First-principles data

We ran rev-vdW-DF2 on NH2/θ-TaN(0001) with a full monolayer of NH on the next-layer N positions (molecular adsorbate, areal density 1.12 nm⁻²) (remark: an idealized termination; at best metastable, as a reacted form is lower in r2SCAN+rVV10; a bond of the surface opens) and found that its shortest interfacial N–N bond (adsorbate–surface) is 1.43 angstrom.